DFT results

PBEsol predicts that InSe (Pnnm, orthorhombic) (remark: doubtful: it relaxed to a cell whose proportions differ from the given one's by over 8%) has a strong optical absorption onset E_onset at 10 μm⁻¹ of 1.413 eV, a 589 nm reflectivity of 45.53 %, a refractive index at 589 nm of 4.595, an extinction coefficient k at 589 nm of 1.561, a refractive index at 193 nm of 1.435 and an extinction coefficient k at 193 nm of 2.253.

LAK predicts that AlInN4Sc2 (Pm, monoclinic) has a strong optical absorption onset E_onset at 10 μm⁻¹ of 3.861 eV, a 589 nm reflectivity of 18.31 %, a refractive index at 589 nm of 2.496, an extinction coefficient k at 589 nm of 0.000, a refractive index at 193 nm of 2.331 and an extinction coefficient k at 193 nm of 1.778.

HSE06 predicts that NbO8TaY2 (I-4, tetragonal) (m/n superlattice, m = 1, n = 1) has a strong optical absorption onset E_onset at 10 μm⁻¹ of 5.899 eV, a 589 nm reflectivity of 12.26 %, a refractive index at 589 nm of 2.078, an extinction coefficient k at 589 nm of 0.000, a refractive index at 193 nm of 2.878 and an extinction coefficient k at 193 nm of 0.478.

r²SCAN+rVV10 predicts that AlGaS2Te (Imm2, orthorhombic) (m/n superlattice, m = 1, n = 1) has a strong optical absorption onset E_onset at 10 μm⁻¹ of 3.034 eV, a 589 nm reflectivity of 21.62 %, a refractive index at 589 nm of 2.738, an extinction coefficient k at 589 nm of 0.000, a refractive index at 193 nm of 2.086 and an extinction coefficient k at 193 nm of 2.026.

DSH predicts that GaO4P (I-4, tetragonal) has a strong optical absorption onset E_onset at 10 μm⁻¹ of 11.03 eV, a 589 nm reflectivity of 3.103 %, a refractive index at 589 nm of 1.428, an extinction coefficient k at 589 nm of 0.000, a refractive index at 193 nm of 1.484 and an extinction coefficient k at 193 nm of 0.000. In experiments on GaO4P (quartz type, P3121), the refractive index is 1.603 (at 589 nm).

r²SCAN+rVV10 gives Pb3SSeSnTe2 (Cm, monoclinic) (m/n superlattice, m = 1, n = 1) a strong optical absorption onset E_onset at 10 μm⁻¹ of 1.305 eV, a 589 nm reflectivity of 55.54 %, a refractive index at 589 nm of 5.833, an extinction coefficient k at 589 nm of 2.406, a refractive index at 193 nm of 1.005 and an extinction coefficient k at 193 nm of 1.685.

r²SCAN+rVV10 predicts that CrO2 (R3m, rhombohedral) has a strong optical absorption onset E_onset at 10 μm⁻¹ of 1.607 eV, a 589 nm reflectivity of 51.52 %, a refractive index at 589 nm of 5.296, an extinction coefficient k at 589 nm of 2.013, a refractive index at 193 nm of 2.068 and an extinction coefficient k at 193 nm of 1.929.

r2SCAN predicts that ST12 Si has a strong optical absorption onset E_onset at 10 μm⁻¹ of 2.023 eV, a 589 nm reflectivity of 54.38 %, a refractive index at 589 nm of 6.542, an extinction coefficient k at 589 nm of 0.691, a refractive index at 193 nm of 0.970 and an extinction coefficient k at 193 nm of 2.827. Experimentally, Si (Fd-3m) has a refractive index of 3.5 (mid-infrared).

SCAN gives GeO6SiSr2 (Pmma, orthorhombic) (m/n superlattice, m = 2, n = 2) a strong optical absorption onset E_onset at 10 μm⁻¹ of 6.222 eV, a 589 nm reflectivity of 11.90 %, a refractive index at 589 nm of 2.054, an extinction coefficient k at 589 nm of 0.003, a refractive index at 193 nm of 2.184 and an extinction coefficient k at 193 nm of 0.175.

r2SCAN predicts that T-O4TaY has a strong optical absorption onset E_onset at 10 μm⁻¹ of 5.354 eV, a 589 nm reflectivity of 13.37 %, a refractive index at 589 nm of 2.153, an extinction coefficient k at 589 nm of 0.000, a refractive index at 193 nm of 2.447 and an extinction coefficient k at 193 nm of 0.977.

PBEsol predicts that KNaNb2O6 (P4mm, tetragonal) (m/n superlattice, m = 1, n = 1) (remark: doubtful: two programs disagree under PBEsol) has a strong optical absorption onset E_onset at 10 μm⁻¹ of 2.626 eV.

DSH gives Ga2S2Te (I41md, tetragonal) a strong optical absorption onset E_onset at 10 μm⁻¹ of 3.821 eV, a 589 nm reflectivity of 18.33 %, a refractive index at 589 nm of 2.497, an extinction coefficient k at 589 nm of 0.000, a refractive index at 193 nm of 2.578 and an extinction coefficient k at 193 nm of 1.917.

HSE12 gives CaPZn (C2/m, monoclinic) a strong optical absorption onset E_onset at 10 μm⁻¹ of 2.469 eV, a 589 nm reflectivity of 32.75 %, a refractive index at 589 nm of 3.674, an extinction coefficient k at 589 nm of 0.098, a refractive index at 193 nm of 1.244 and an extinction coefficient k at 193 nm of 2.092.

WC predicts that Mg3ZnS4 (P-43m) has a strong optical absorption onset E_onset at 10 μm⁻¹ of 3.812 eV, a 589 nm reflectivity of 16.54 %, a refractive index at 589 nm of 2.371, an extinction coefficient k at 589 nm of 0.000, a refractive index at 193 nm of 2.086 and an extinction coefficient k at 193 nm of 1.827.

PBEsol+D3(BJ) predicts that Al2SbAs (Cmmm) (3 + 3 superlattice) has a strong optical absorption onset E_onset at 10 μm⁻¹ of 2.304 eV, a 589 nm reflectivity of 37.77 %, a refractive index at 589 nm of 4.173, an extinction coefficient k at 589 nm of 0.247, a refractive index at 193 nm of 0.931 and an extinction coefficient k at 193 nm of 2.427.

DD-RSH-CAM predicts that BrClH2O2PbSr (P3m1, trigonal) (m/n superlattice, m = 2, n = 2) has a strong optical absorption onset E_onset at 10 μm⁻¹ of 5.899 eV, a 589 nm reflectivity of 8.483 %, a refractive index at 589 nm of 1.822, an extinction coefficient k at 589 nm of 0.000, a refractive index at 193 nm of 2.616 and an extinction coefficient k at 193 nm of 0.897.